First-principles data

Within rev-vdW-DF2, the reaction Rh(acac)3* → Rh(acac)2* + acac* on Rh(111) precovered with 1.3 acac per nm² (1.57 nm² cell, acac: acetylacetonate) (remark: DFT didn't follow the whole path; further bonds break past the saddle) is found to have a stretched Rh-O bond length in the TS geometry (bond breaking) of 3.12 Å, an imaginary frequency of the transition state (magnitude, rigid slab) of 376 cm^-1, a Bader charge on the adsorbate in the transition state (net) of -0.93 e and a ZPE correction to Ea,fwd of -0.05 eV.